Computed values

With r²SCAN, we obtain for Ir on Zr's site in ZrO2 (P42/nmc) (remark: the spin is unsure) a no. of unpaired e⁻ (charge +7) of 2, a no. of unpaired e⁻ (charge +5) of 2, a no. of unpaired e⁻ (charge +2) of 3, a no. of unpaired e⁻ (charge 0) of 1, a no. of unpaired e⁻ (charge -1) of 0.0 and a no. of unpaired e⁻ (charge -3) of 0.0.